DFT results

formula & space group & system & theory & quadrupolar coupling constant CQ of chlorine-35 [MHz] & site spin magnetisation (Voronoi-cell integration) [electrons] \\
\hline
alpha-alumina & - & Ca-Cl pair (Ca(Al)–Cl(O)), charge +1, spin 1/2, about C1 symmetry, nucleus: Cl with 3 Al at 2.13 to 2.24 Å and 1 Ca at 2.51 Å, part of the defect, 6.03 Å from the atom with the most spin & DD-PBE0 on HSE06 geometries & 16.3 & 0.002 \\
monoclinic zirconia & P2_1/c, No. 14 & Cl-vacancy pair (Cl(O)–Va(O)), charge 0, spin 1/2, on the O site with 3 Zr at a mean 2.09 Å and the O site with 3 Zr at a mean 2.09 Å, about C1 symmetry, nucleus: Cl with 4 Zr at 2.42 to 3.11 Å and 2 O at 2.69 to 2.71 Å, part of the defect, 2.42 Å from the atom with the most spin & DD-PBE0 on HSE06 geometries & 11.1 & 0.034 \\